Simulation summary

Crystal & Space group & Case & Method & Remark & Result & lab value \\
\hline
MgAl$_{2}$TiO$_{6}$ & R3 & V$_{O}$ (q = 0) defect & r²SCAN+U & - & ΔM$_{tot}$ per vacancy 2 Bohr magnetons & - \\
CaMgAlPN$_{4}$ & I$\bar{4}$ & - & r2SCAN & - & net magnetic moment μ 0.0 μB/atom & - \\
Zr$_{4}$Si$_{4}$As$_{2}$SeS & P4mm & - & r2SCAN & - & bulk elastic modulus 125 GPa & - \\
MgRuSi & P4/nmm & - & r2SCAN & - & volume 17 A^3/atom & - \\
BaTm2O4 & P-6 & interstitial H & the study of a defect (r²SCAN, against HSE06's band edges) & - & defect formation energy E$_{f}$ (E$_{F}$ at midgap, most favorable chemical potentials) 0.34 eV & - \\
sodium zinc orthosilicate & Pc & - & r2SCAN & - & STH binding energy 0.57 eV; separation between the STH level and the top of the valence band 1.68 eV & - \\
KHf$_{20}$HTe$_{8}$ & Pm & - & r2SCAN & - & net magnetic moment μ 0.0 μB/atom & - \\
Ca$_{12}$Hf$_{5}$GeO$_{24}$ & P2/m & - & HSE06 & - & theoretical band gap 4.9 eV & - \\
BiAlGeO6 & P312 & - & r²SCAN+rVV10 & - & net magnetic moment μ 0.0 μB/atom & - \\
Si$_{4}$N$_{5}$ & R$\bar{3}$ & - & HSE06 & - & theoretical band gap 4.0 eV & - \\
B2O3 & P1 & - & r2SCAN & - & net magnetic moment μ 0.0 μB/atom & - \\
Mg2Ta2Mo3N8 & Cmcm & (001) surface & r2SCAN & may be polar & surface energy σ 2.7 J/m² & - \\
PbSnTe$_{2}$ & R$\bar{3}$m & - & r²SCAN+rVV10 & - & bulk elastic modulus 46 GPa & - \\
CsNbTeO$_{6}$ & Ima2 & V$_{O}$ (q = 0) defect, O-rich limit & r2SCAN & - & defect formation enthalpy ΔH$_{f}$ 2.4 eV & - \\
Sr4CuFeGe2O12 & P4/mmm & - & r2SCAN & the magnetic order is undecided & net magnetic moment μ 0.0 μB/atom & - \\
La2Be31Si2 & P-3 & - & r2SCAN & - & formation energy per atom -0.1 eV/atom & - \\
Ni$_{5}$O$_{8}$ & R$\bar{3}$m & - & r²SCAN+U+rVV10 & - & net magnetic moment μ 0.0 μB/atom & - \\
InAlBi$_{2}$ & I$\bar{4}$2d & (102) face & r2SCAN & - & non-dissociative CO$_{2}$ adsorption energy with the r2SCAN functional -0.37 eV & - \\
KMgP & P4/nmm & - & r2SCAN & - & shear modulus G 22 GPa; modulus of elasticity 54 GPa & - \\
HfTi3Si4O16 & P-4m2 & - & r2SCAN & - & bulk elastic modulus 240 GPa & - \\
CsC4 & R-3m & - & r²SCAN+rVV10 & - & D$_{calc}$ 2.65 g/cm^3; energy above the convex hull of competing phases 18 meV atom⁻¹; E$_{coh}$ per atom 6.39 eV/atom; density of states at the Fermi level 0.34 per eV per atom & - \\
Hf$_{3}$In$_{2}$N$_{2}$ & P$\bar{3}$m1 & - & r2SCAN & - & formation energy per atom -1.2 eV/atom & - \\
Cu8Sn & I4/mmm & - & r2SCAN & - & volume 13 A^3/atom & - \\
Rb$_{2}$Zn$_{6}$O$_{7}$ & Pnnm & - & r²SCAN+rVV10 & - & bulk elastic modulus 106 GPa & - \\
Ti$_{4}$WN$_{5}$ & I4/m & - & r2SCAN & - & shear modulus G 178 GPa; modulus of elasticity 448 GPa & - \\
MgScHfN3 & P3112 & - & r2SCAN & - & bulk elastic modulus 208 GPa & - \\
TaIrGe & P$\bar{6}$2m & H$_{i}$ defect & r2SCAN & in a cell of 18 atoms & H–host binding energy for a single guest atom -0.53 eV; ΔV on adding one H atom 2.6 Å3 & - \\
TaW$_{2}$Mo & C2/m & - & r2SCAN & - & bulk elastic modulus 278 GPa & - \\
Na$_{2}$CuVSe$_{4}$ & C2 & - & r²SCAN+rVV10 & - & net magnetic moment μ 0.0 μB/atom & - \\
Tb2SeS & R3m & - & r2SCAN & - & volume 23 A^3/atom & - \\
K$_{2}$PdP$_{2}$ & Cmcm & - & r²SCAN+rVV10 & - & D$_{calc}$ 3.19 g/cm^3; energy above the convex hull of competing phases -64 meV atom⁻¹; E$_{coh}$ per atom 3.31 eV/atom & density 3.142 g/cm³ (K2PdAs2 type, X-ray) \\
TiIrGa$_{5}$ & P4/mmm & (112) face & r2SCAN & - & work function 4.6 eV & - \\